DFT results

PdGe, (001)-oriented film, thickness ≈ 10 Å, Si substituted for the outermost Ge / DFT (PBE) / average distance from each atom to its closest neighbor 2.487 angstrom / thickness d from the bottommost to the topmost atom 7.915 angstrom / distance from a substituted site to the nearest host atom in the film 2.419 angstrom
C54 TiSi2, (010)-oriented surface, thickness t = 10.2 Å / DFT (PBEsol) / average distance from each atom to its closest neighbor 2.506 angstrom / slab thickness between the outermost nuclei 9.263 angstrom / shortest interatomic distance 2.482 angstrom
monoclinic CaMgO4 (space group P2_1/c, no. 14), (001)-oriented surface, thickness t = 10.3 Å / DFT (PBEsol) / average distance from each atom to its closest neighbor 1.725 angstrom / slab thickness between the outermost nuclei 8.769 angstrom / shortest interatomic distance 1.490 angstrom
chalcopyrite CuAlS2, (110)-oriented surface, thickness t = 3.8 Å / DFT (PBE) / average distance from each atom to its closest neighbor 2.226 angstrom / slab thickness between the outermost nuclei 2.703 angstrom / shortest interatomic distance 2.220 angstrom
FeMoSi2 (space group P21), (100) surface, 9.3 Å film / DFT (PBEsol) / average distance from each atom to its closest neighbor 2.346 angstrom / slab thickness between the outermost nuclei 8.151 angstrom / shortest interatomic distance 2.257 angstrom
orthorhombic RuCoCuAl3 (space group Amm2, no. 38), (010)-oriented surface, thickness t = 4.1 Å / DFT (PBE) / average distance from each atom to its closest neighbor 2.508 angstrom / slab thickness between the outermost nuclei 2.305 angstrom / shortest interatomic distance 2.463 angstrom
rhombohedral ZrHfC2 (space group R-3m, no. 166), (10-10)-oriented surface, thickness t = 4.7 Å / DFT (r2SCAN) / average distance from each atom to its closest neighbor 2.148 angstrom / slab thickness between the outermost nuclei 3.564 angstrom / shortest interatomic distance 2.128 angstrom
Pd2TeS3, two-dimensional crystal / DFT (PBE) / average distance from each atom to its closest neighbor 2.298 angstrom / thickness d from the bottommost to the topmost atom 1.703 angstrom / a-axis lattice constant 5.605 angstrom / unit-cell parameter b 5.750 angstrom / S–neighbour distance averaged over the 3 closest atoms 2.320 angstrom
monoclinic RuRh (space group C2/m, no. 12), (001)-oriented surface, thickness t = 16.5 Å / DFT (r2SCAN) / average distance from each atom to its closest neighbor 2.619 angstrom / slab thickness between the outermost nuclei 14.70 angstrom / shortest interatomic distance 2.590 angstrom
AgAl3 (space group P-6m2), (11-20) surface, 10.1 Å film / DFT (PBEsol) / average distance from each atom to its closest neighbor 2.728 angstrom / slab thickness between the outermost nuclei 8.501 angstrom / shortest interatomic distance 2.692 angstrom
tetragonal Ti3Nb (space group I4/mmm, no. 139), (100)-oriented surface, thickness t = 3.9 Å / DFT (PBEsol) / average distance from each atom to its closest neighbor 2.645 angstrom / slab thickness between the outermost nuclei 1.937 angstrom / shortest interatomic distance 2.628 angstrom
CdO, (110) film, about 8 Å thick, with Hg for the outermost Cd / DFT (PBEsol) / average distance from each atom to its closest neighbor 2.301 angstrom / thickness d from the bottommost to the topmost atom 6.732 angstrom / distance from a substituted site to the nearest host atom in the film 2.360 angstrom
CaFe2PAs (space group I4mm), (100) surface, 3.8 Å film / DFT (LDA) (remark: doubtful) / average distance from each atom to its closest neighbor 2.298 angstrom / slab thickness between the outermost nuclei 2.611 angstrom / shortest interatomic distance 2.141 angstrom
monoclinic Sn3S4Se2 (space group C2/m, no. 12), two-dimensional crystal, 1-layer / PBE+D3(BJ) / average distance from each atom to its closest neighbor 2.607 angstrom / thickness d from the bottommost to the topmost atom 3.292 angstrom / a-axis lattice constant 3.716 angstrom / unit-cell parameter b 19.25 angstrom
CsCl-type CsAu (space group Pm-3m, no. 221), (110)-oriented surface, thickness t = 15.5 Å / DFT (PBE) / average distance from each atom to its closest neighbor 3.734 angstrom / slab thickness between the outermost nuclei 12.32 angstrom / shortest interatomic distance 3.710 angstrom
orthorhombic PdNiGe2 (space group Pmn2_1, no. 31), (100)-oriented surface, thickness t = 7.0 Å / DFT (PBEsol) / average distance from each atom to its closest neighbor 2.366 angstrom / slab thickness between the outermost nuclei 5.250 angstrom / shortest interatomic distance 2.291 angstrom
WMoTe4 (space group Cm), sheet, 1 layer / r2SCAN+D3(BJ) / average distance from each atom to its closest neighbor 2.720 angstrom / thickness d from the bottommost to the topmost atom 3.595 angstrom / a-axis lattice constant 3.541 angstrom / unit-cell parameter b 6.134 angstrom
orthorhombic CoAgIr (space group Imm2, no. 44), (100)-oriented surface, thickness t = 5.4 Å / DFT (PBEsol) / average distance from each atom to its closest neighbor 2.463 angstrom / slab thickness between the outermost nuclei 4.293 angstrom / shortest interatomic distance 2.358 angstrom
ZrSnSe3S, sheet / DFT (LDA) / average distance from each atom to its closest neighbor 2.588 angstrom / thickness d from the bottommost to the topmost atom 3.251 angstrom / a-axis lattice constant 3.653 angstrom / unit-cell parameter b 6.578 angstrom / Se–neighbour distance averaged over the 3 closest atoms 2.694 angstrom / S–neighbour distance averaged over the 3 closest atoms 2.558 angstrom
orthorhombic IrCo2Ag (space group Pmmm, no. 47), (110)-oriented surface, thickness t = 6.4 Å / DFT (PBEsol) / average distance from each atom to its closest neighbor 2.505 angstrom / slab thickness between the outermost nuclei 4.648 angstrom / shortest interatomic distance 2.381 angstrom
rock-salt SnSe (space group Fm-3m), (001) surface, 6.0 Å film / DFT (PBE) / average distance from each atom to its closest neighbor 2.726 angstrom / slab thickness between the outermost nuclei 2.729 angstrom / shortest interatomic distance 2.726 angstrom
trigonal Cd2ZnS2Se (space group P3m1, no. 156), (11-20)-oriented surface, thickness t = 6.2 Å / DFT (PBE) / average distance from each atom to its closest neighbor 2.436 angstrom / slab thickness between the outermost nuclei 4.741 angstrom / shortest interatomic distance 2.305 angstrom
B1 HfN, (001)-oriented surface, thickness t = 11.3 Å / DFT (PBEsol) / average distance from each atom to its closest neighbor 2.207 angstrom / slab thickness between the outermost nuclei 9.153 angstrom / shortest interatomic distance 2.148 angstrom
α-quartz GeO2 (space group P3221), (0001) surface, 7.6 Å film / DFT (PBEsol) / average distance from each atom to its closest neighbor 1.774 angstrom / slab thickness between the outermost nuclei 5.567 angstrom / shortest interatomic distance 1.747 angstrom